| formula | symmetry | functional | remark | energy of mixing from Sn2Ge5C and Sn2Si5C in the Pm structure [meV/atom] |
|---|---|---|---|---|
| Sn2Si4GeC | Pm | HSE | doubtful: it includes the strain energy of another functional's geometry | -8.177 |